Simulation summary

| Compound | System | Method | Remark | log10 of the back-reaction rate constant in s⁻¹ at 250 °C | log10 of the reactive uptake coefficient at 250 °C |
|---|---|---|---|---|---|
| bare W(110) slab | reaction BuPO3H2 → O2P(OH)Bu* + H* (by O-H scission; BuPO3H2 = butylphosphonic acid), 1.13 nm² supercell, gas pressure 10 Pa | transition-state theory on r2SCAN+rVV10 | this method missed its lab check on sticking probabilities | -5.0 | 0.0 |